Computed values

crystal; space group; method; result
EuO9Si3Zr; No. 188; r²SCAN; "abs(CQ) for Zr 3.26 MHz; highest-frequency Zr NQR line 0.977 MHz; Si-site Vzz 2.31 ×10²¹ V/m²; η of the EFG at Si 0.57"
intermetallic PdAgZn4; No. 12; r²SCAN; "elastic stiffness constant C44 69.8 GPa; elastic stiffness constant C55 48.6 GPa; elastic stiffness constant C66 76.3 GPa; elastic stiffness constant C15 -17.3 GPa; elastic stiffness constant C25 -2.8 GPa; elastic stiffness constant C35 22.4 GPa"
FNb3O7; No. 65; r²SCAN; heat of formation -2.9 eV per atom
NaNbN2; R-3m; r²SCAN; theoretical minimum direct band gap 1.60 eV
KLiNpCl5 (potassium lithium neptunium chloride); No. 15; r2SCAN+rVV10; site-resolved magnetic moment (Np) 3.68 Bohr magnetons
AsCSb2Zr4; No. 164; r²SCAN; "C-site Vzz 0.03 ×10²¹ V/m²; Sb-site Vzz -7.51 ×10²¹ V/m²; η of the EFG at Sb 0.00; abs(CQ) for Sb 98.6 MHz; highest-frequency Sb NQR line 29.6 MHz; As-site Vzz 1.91 ×10²¹ V/m²"
C14H12ClN5; P-1; r2SCAN+rVV10; "conduction-band density-of-states effective mass 9.7 mₑ; effective density of states at the conduction band edge at 300 K 7.6e+20 per cm³; CB1–CB2 separation 0.01 eV; effective mass of holes 21 mₑ; mdh* 11 mₑ; VB effective density of states at 300 K 9.5e+20 per cm³"
STeZr; No. 6; r2SCAN+rVV10; DOS-weighted average of E − EF over occupied S 3p states -4.07 eV